Calculated properties

We ran r²SCAN on HgMn₄STe₄ in No. 160 (in the Mg₄HgSTe₄ lattice) and found that its net magnetization is 2.00 μ_B/atom.
When NiSn in No. 194 (in the IrSn lattice) is calculated with r²SCAN, the net magnetization is 0.06 μ_B/atom.
We ran GGA-PBEsol on H₆LaOs in No. 166 (in the ThOsH₆ lattice) and found that its net magnetization is 0.12 μ_B/atom.
When AlCo₃Mn₂ in No. 65 is calculated with rev-vdW-DF2, the net magnetization is 1.34 μ_B/atom.
When C₆Si₅V in No. 156 is calculated with HSE03, the net magnetization is 0.08 μ_B/atom.
We ran HSE on CePd₂Sb₂Zr in No. 164 (remark: not the ground state) and found that its net magnetization is 0.18 μ_B/atom.
We ran r²SCAN on MnNaO₂ in No. 13 and found that its net magnetization is 0.00 μ_B/atom.
When Au₂Ti₃W in No. 123 is calculated with PBEsol+SOC (remark: doubtful), the net magnetization is 0.15 μ_B/atom.
We ran GGA-PBEsol on O₂SbSm₂ in No. 139 and found that its net magnetization is 2.04 μ_B/atom.
We ran optB88-vdW on FeNiP in No. 189 and found that its net magnetization is 0.41 μ_B/atom.
We ran PBEsol+SOC on F₈InNi₂ in No. 12 (remark: not the ground state) and found that its net magnetization is 0.29 μ_B/atom.
We ran r²SCAN on MoVZr₂ in No. 225 (remark: not the ground state) and found that its net magnetization is 0.77 μ_B/atom.
When Ba2RuBO6 in Fm-3m is calculated with r²SCAN (remark: not the ground state), the net magnetization is 0.30 μ_B/atom.
When Mn₂VZn in No. 123 is calculated with r2SCAN+rVV10 (remark: doubtful), the net magnetization is 1.07 μ_B/atom.
We ran r2SCAN+rVV10+SOC on TiReSeTe3 in P3m1 (remark: doubtful) and found that its net magnetization is 0.06 μ_B/atom.
We ran v2-sregTM on I₆VZr in No. 162 (remark: not the ground state) and found that its net magnetization is 0.38 μ_B/atom.